First-principles data

Formula  Symmetry  System  Theory  Change in cell volume [%]
Zn2SSe  P3m1, No. 156  at 1 GPa  DFT (PBE)  -1.542